Simulation summary

[rev-vdW-DF2] SrAl₂SnO₆ (space group P3̄m1): shear modulus (Hill average) = 53.44 GPa, Young's modulus (Hill average) = 142.7 GPa, elastic constant C11 = 171.5 GPa, elastic constant C12 = 99.35 GPa, elastic constant C13 = 138.9 GPa
[rev-vdW-DF2] Nb₂MoSe₄Te₂ (space group P3m1): energy of formation = -0.67 eV per atom